Simulation summary

DFT (r2SCAN) gives Sc2TaCo9 (R-3m) a site moments (Sc) of -0.37 μB and a site moments (Ta) of -0.46 μB. r2SCAN+rVV10 predicts that Cs3Sc2NpTe6 (C2/m) has a band centre from the valence band top (filled shells, Np 5f) of -0.49 eV, an electrons per atom (filled shells, Te 5s) of 1.8, a band centre from the valence band top (filled shells, Te 5s) of -10.69 eV, an electrons per atom (filled shells, Te 5p) of 4.8 and a band centre from the valence band top (filled shells, Te 5p) of -2.17 eV.